Computed values

At the B2GP-PLYP-D3(BJ)//ωB97X-D3(BJ) level, gaseous MoBr2(CO)3 (name: dibromotricarbonylmolybdenum) (remark: a ground state's spin is unsure) shows an electronic energy of the triplet relative to the singlet of 0.21 eV.